DFT results

crystal	space group	method	remark	mixing energy relative to Mg₂TaN₃ and Mg₂NbN₃ in the Cmc21 structure [meV atom⁻¹]
Mg₄N₆NbTa	Cm	PBEsol	doubtful: the cell and its end members may not have kept one structure	19.78